| Formula | Symmetry | System | Method | Remark | Substitution energy [eV] |
|---|---|---|---|---|---|
| tetragonal TiTa₂Fe₃ | P4/mmm | ruthenium replacing iron (14-fold site), 1-in-12 replacement | OFR2 | doubtful: it includes the strain energy of another functional's geometry | -0.6 |